{"formula": "gaseous SeS2⁻", "case": "doublet, anion of: selenium disulfide", "xc": "ωB97X-D3(BJ)", "Se-S distance (center to ligand) [Å]": 2.105, "S-Se-S angle [degrees]": 112}